| formula | system | method | remark | ΔE_ads (negative means binding) [eV] |
|---|---|---|---|---|
| C₂H₅ adsorbed on the α-cristobalite SiO₂ (101) surface (4.9 single silanols nm⁻²) | molecular adsorbate, areal density 0.61 nm⁻² | HSE06-D3//r2SCAN+rVV10 | the same calculation in r2SCAN+rVV10 missed its lab check | -0.40 |